* gaseous [In(OMe)3]2: PBE0-D3(BJ) shortest In-O distance (centre to ligand) 1.975 Å, longest In-O distance (centre to ligand) 2.142 Å, intrinsic atomic orbital charge on the central In 1.37 e, Bader charge on the central In 1.91 e, distance between the two central atoms 3.313 Å
* gaseous In(OMe)3⁻, doublet, anion of: trimethoxoindium: ωB97X-D3(BJ) shortest In-O distance (center to ligand) 2.069 Å, longest In-O distance (center to ligand) 2.081 Å, smallest O-In-O angle 102 degrees, largest O-In-O angle 106 degrees